Computed values

DFT (r2SCAN) run on Mn2TeSe2 (Immm) finished: magnitude of m_s(Mn) with SOC = 4.01 μ_B, magnitude of m_s(Te) with SOC = 0.18 μ_B, net spin magnetic moment including spin–orbit interaction = 8.03 μB per formula unit
DFT (r2SCAN) run on La2Pd3Zn6 (P-62m) finished: hyperbolic bandwidth = 0.00 eV, average interband ε₂ between 800 and 2500 nm = 47
DFT (r2SCAN) run on Ca3Pd7B2 (R-3m) finished: PDOS(E_F) of calcium 3d orbitals per eV per atom of Ca = 0.14, PDOS(E_F) of palladium 4d orbitals per eV per atom of Pd = 0.085, PDOS(E_F) of boron 2p orbitals per eV per atom of B = 0.24
DFT (r2SCAN) run on intermetallic LaRh2Ga (No. 59) finished: absorptive part of the interband relative permittivity at 0.5 eV = 35, absorptive part of the interband relative permittivity at 0.75 eV = 25, absorptive part of the interband relative permittivity at 1 eV = 30, absorptive part of the interband relative permittivity at 1.25 eV = 32, absorptive part of the interband relative permittivity at 1.5 eV = 28, absorptive part of the interband relative permittivity at 2 eV = 25
r²SCAN+rVV10 run on Mg10AuBi4 (I4/m) finished: EFG tensor eigenvalue V_zz for Bi = 4.11 ×10²¹ V/m², η of the EFG at Bi = 0.56, magnitude of C_Q(Bi) = 41.9 MHz, frequency of the uppermost Bi NQR line = 6.81 MHz
DFT (r2SCAN) run on Pd6Ge2Si (No. 189) finished: average interband ε₂ between 800 and 2500 nm = 20
r²SCAN shifted to the HSE06 gap run on SrBePaN3 (P21/m) finished: direct absorption onset at α = 1 μm⁻¹ = 3.38 eV, calculated blueshift of the absorption onset from the bandgap = 0.27 eV, direct absorption onset at α = 10 μm⁻¹ = 3.61 eV, absorption coefficient at 589 nm from direct transitions = 0.00 per μm, photovoltaic efficiency limit of a 0.5 μm film from direct optical transitions = 1.6 %
DFT (r2SCAN) run on Ir finished: N(E_F) = 0.87 per eV per atom
DFT (r2SCAN) run on Y2Al2GeSi (No. 38) finished: average net Bader charge per Y atom = 1.56 e, average net Bader charge per Al atom = 0.66 e, average net Bader charge per Ge atom = -2.11 e, average net Bader charge per Si atom = -2.31 e
DFT (r2SCAN) run on three-layer Aurivillius La2Bi2Ti3O12 finished: mass density = 7.12 g cm⁻³
DFT (r2SCAN) run on intermetallic Zr2Rh3Ir3 (No. 47) finished: PDOS(E_F) of zirconium 4d orbitals per eV per atom of Zr = 0.44, PDOS(E_F) of rhodium 4d orbitals per eV per atom of Rh = 0.56, PDOS(E_F) of iridium 5d orbitals per eV per atom of Ir = 0.66
hybrid DFT (HSE06) run on RbV2WO8 (C2/m) finished: magnitude of the largest W magnetic moment within atomic spheres = 0.29 μ_B, magnitude of the largest V magnetic moment within atomic spheres = 0.19 μ_B
DFT (r2SCAN) run on Ti7As2S2 (No. 44) finished: N(E_F) = 0.54 per eV per atom
r²SCAN+rVV10 run on Tl2USnTe4 (P2/m) finished: nearest-neighbour U–Te distance = 3.03 Å, nearest-neighbour Sn–Te distance = 3.15 Å, nearest-neighbour Tl–Te distance = 3.38 Å
r²SCAN+rVV10 run on Ac4CoCl5 (Immm) finished: volume per atom = 31.3 Å^3/atom
r²SCAN+U+rVV10 run on K3AgMn2Cl8 (potassium silver manganese chloride) (No. 164) finished: average volume of potassium atoms by Bader partitioning = 23.7 Å^3, average volume of silver atoms by Bader partitioning = 18.4 Å^3, average volume of manganese atoms by Bader partitioning = 13.8 Å^3, average volume of chlorine atoms by Bader partitioning = 34.9 Å^3
r²SCAN+rVV10 run on SrTa3Se6 (strontium tantalum selenide) (No. 193) finished: N(E_F) = 0.37 per eV per atom
r²SCAN+rVV10 run on intermetallic Sr3LaBi3 (No. 198) finished: magnitude of C_Q(Bi) = 164 MHz, frequency of the uppermost Bi NQR line = 27.3 MHz
DFT (r2SCAN) run on Ba2Zn2SbAsF2 (No. 99) finished: density of states effective mass for electrons = 0.37 m₀, effective density of states for electrons at T = 300 K = 5.6e+18 cm^-3, energy separation between the two lowest conduction bands = 1.27 eV, hole effective mass m_p* = 0.45 m₀, valence-band density-of-states effective mass = 2.7 m₀, effective density of states for holes at T = 300 K = 1.1e+20 cm^-3
r²SCAN+U+rVV10 shifted to the HSE06 gap run on NiPNO5 (No. 31) finished: direct absorption onset at α = 1 μm⁻¹ = 2.82 eV, calculated blueshift of the absorption onset from the bandgap = 0.11 eV, direct absorption onset at α = 10 μm⁻¹ = 2.85 eV, absorption coefficient at 589 nm from direct transitions = 0.00 per μm, photovoltaic efficiency limit of a 0.5 μm film from direct optical transitions = 6.4 %
hybrid DFT (HSE06) run on Bi2MnPd3O8 (P-1) finished: calculated bandgap E_g for a single spin orientation = 1.96 eV
r²SCAN+U run on HgCoV2O7 (mercury cobalt vanadium oxide) (No. 5) finished: net magnetization = 0.00 μ_B/atom
DFT (r2SCAN) run on Ag9In4 (P-43m) finished: reflectance (λ = 450 nm) = 73 %, reflectance (λ = 550 nm) = 78 %, reflectance (λ = 633 nm) = 79 %, reflectance (λ = 650 nm) = 80 %
r²SCAN+U+rVV10 run on Cs2WSCl5 (No. 107) finished: magnitude of m_s(W) with SOC = 0.65 μ_B
DFT (r2SCAN) run on intermetallic Pd5AgAu6 (No. 65) finished: plasma energy ħω_p = 5.71 eV, v_F,rms = 7.72 ×10⁵ m/s, ρ_0λ product = 12.7 ×10⁻¹⁶ Ω m², lowest plasma frequency ω_p = 4.97 eV, maximum plasma frequency = 6.24 eV, ρ_0λ along the best axis = 10.5 ×10⁻¹⁶ Ω m²
DFT (r2SCAN) run on intermetallic CuZn2 (No. 63) finished: PDOS(E_F) of copper 3d orbitals per eV per atom of Cu = 0.078, PDOS(E_F) of zinc 3d orbitals per eV per atom of Zn = 0.006
r²SCAN shifted to the HSE06 gap run on K4Au3I (potassium gold iodide) (No. 166) finished: real part of the refractive index at 589 nm with the electric field perpendicular to c = 2.73, refractive index along the c axis at 589 nm = 2.69
DFT (r2SCAN) run on Li3Sc3TiSe8 (R-3m) finished: density of states effective mass for electrons = 2.7 m₀, effective density of states for electrons at T = 300 K = 1.1e+20 cm^-3, energy separation between the two lowest conduction bands = 0.00 eV, hole effective mass m_p* = 0.48 m₀, valence-band density-of-states effective mass = 1.3 m₀, effective density of states for holes at T = 300 K = 3.5e+19 cm^-3
DFT (r2SCAN) run on ZrPd4Sb (zirconium palladium antimonide) (No. 65) finished: EFG tensor eigenvalue V_zz for Zr = -3.11 ×10²¹ V/m², η of the EFG at Zr = 0.35, magnitude of C_Q(Zr) = 13.2 MHz, frequency of the uppermost Zr NQR line = 3.88 MHz, EFG tensor eigenvalue V_zz for Sb = 6.32 ×10²¹ V/m², η of the EFG at Sb = 0.53
r²SCAN+rVV10 shifted to the HSE06 gap run on K2CdBr4 (potassium cadmium bromide) (No. 4) finished: direct absorption onset at α = 1 μm⁻¹ = 4.54 eV, calculated blueshift of the absorption onset from the bandgap = 0.05 eV, direct absorption onset at α = 10 μm⁻¹ = 5.10 eV, absorption coefficient at 589 nm from direct transitions = 0.00 per μm, photovoltaic efficiency limit of a 0.5 μm film from direct optical transitions = 0.0 %
DFT (r2SCAN) run on intermetallic MnCoPt6 (No. 12) finished: ρλ along the worst axis = 11.3 ×10⁻¹⁶ Ω m², transport spin polarization = 34 %
DFT (r2SCAN) run on C9H8N2O6 (P-1) finished: r2SCAN-calculated gap in the absence of spin-orbit effects = 2.11 eV